Computed values

AlNiPt2 (space group P4/mmm, no. 123) | r2SCAN meta-GGA | lightness in the CIE L*a*b* color space: 84 | CIE a*: -1 | colour coordinate b*: 3 | colour coordinate C* (CIELAB): 3
ZnCoCl4 (space group C2221) | r2SCAN+U+rVV10 shifted to the HSE06 gap | n(0): 1.76 | high-frequency dielectric constant: 3.08 | refractive index n (λ = 589 nm): 1.79 | optical birefringence (λ → ∞): 0.018 | birefringence at a wavelength of 589 nm: 0.018 | ν_d: 37
Ti3La2Li2O10 (space group I4/mmm, no. 139) | r2SCAN shifted to the HSE06 gap | ordinary-ray index of refraction at a wavelength of 589 nm: 2.22 | refractive index along the c axis at 589 nm: 2.24
ordered SnTe0.8S0.2 (space group R3m, no. 160) | r2SCAN+rVV10 | bulk modulus: 34.8 GPa